| Formula | Symmetry | Method | Remark | Formation energy per atom [eV atom⁻¹] | measured |
|---|---|---|---|---|---|
| Cl1 I1 K2 | P4/mmm, tetragonal | r²SCAN | - | -1.98 | - |
| As2 Ga1 In3 Sb2 | Pmm2, orthorhombic | PBEsol | - | -0.12 | - |
| Hf1 N3 Ti1 Zr1 | P-6m2, hexagonal | PBE | - | -1.65 | - |
| Al2 B3 N3 P2 | Cm, monoclinic | r²SCAN | - | -0.68 | - |
| AlB2-type CaSi2 | P6/mmm | PET-OMAD-S (machine-learned potential) | - | -0.40 | CaSi2 (R-3m): formation enthalpy = -151 kJ/mol |
| N5 Sc3 Y2 | R-3m, rhombohedral | PBE | doubtful: it includes the strain energy of another functional's geometry | -1.86 | - |
| La5 O9 Y1 | R3, rhombohedral | PBE | - | -3.45 | - |
| Pt3 Te8 V1 | P2/m, monoclinic | r²SCAN | doubtful: it includes the strain energy of another functional's geometry | -0.41 | - |